Y-Co compound Y2Co in C2/m; DFT (r2SCAN); magnetic moment per atom: 0.00 μ_B/atom
Np1 O1 Se1 in P4/nmm; DFT (r2SCAN); magnetic moment per atom: 1.00 μ_B/atom
Zr2FeNiIr2Al2 in P-4m2; DFT (r2SCAN); magnetic moment per atom: 0.00 μ_B/atom
cesium copper uranium oxide Cs2CuU3O12 in R-3m; DFT (r2SCAN); magnetic moment per atom: 0.09 μ_B/atom
FrCe(SO4)2 in P-3; r2SCAN+U; magnetic moment per atom: 0.08 μ_B/atom
strontium copper gold oxide SrCu4Au3O12 in Im-3; DFT (r2SCAN); magnetic moment per atom: 0.04 μ_B/atom
vanadium molybdenum gallium carbide VMo3Ga2C2 in P3m1; DFT (r2SCAN); magnetic moment per atom: 0.06 μ_B/atom
strontium chromium tungsten oxide Sr2CrWO6 in I4/mmm; r2SCAN+U; magnetic moment per atom: 0.00 μ_B/atom
TlGdCu2F8 in I422; DFT (r2SCAN); magnetic moment per atom: 0.75 μ_B/atom
Ta-Co-Ru compound TaCo2Ru in P4/mmm; DFT (r2SCAN); magnetic moment per atom: 0.00 μ_B/atom
Ba2 Eu1 O6 Po1 in C2/m; DFT (r2SCAN); magnetic moment per atom: 0.00 μ_B/atom
vanadium tungsten phosphide VW3P8 in Cm; DFT (r2SCAN); magnetic moment per atom: 0.05 μ_B/atom
sodium protactinium uranium nitride Na4PaU3N8 in R-3m; DFT (r2SCAN); magnetic moment per atom: 0.06 μ_B/atom
VMnFe in P3m1; DFT (r2SCAN); magnetic moment per atom: 0.90 μ_B/atom
La4Bi3 in I-43d; r2SCAN+rVV10; magnetic moment per atom: 0.37 μ_B/atom
manganese iron phosphide Mn4Fe2P3 in Amm2; DFT (r2SCAN); magnetic moment per atom: 1.28 μ_B/atom